formula & space group & system & method & theoretical direct band gap [eV] \\
\hline
Ga$_2$ScYN$_4$ & Cm & P = 3 GPa & hybrid DFT (HSE06) & 2.465 \\